Q: What does LAK on r2SCAN geometries give for an O atom (neighbours Ga at 1.84 Å (which has 4 O), In at 2.10 Å (6 O), In at 2.12 Å (5 O); 2.5 Å from the defect) at interstitial H (charge -1; as H on metal; nearest metals Zn at 1.8 Å, In at 2.0 Å, In at 2.4 Å, Ga at 2.7 Å and Ga at 2.7 Å) in non-crystalline InGaZnO4 formed by cooling at 3 kelvin per picosecond (remark: such values missed their lab check; a learned potential made the glass; usually not the lowest form at this charge)?
A: The ¹⁷O quadrupole coupling constant (C_Q) is 3.33 MHz and the η (EFG) is 0.50.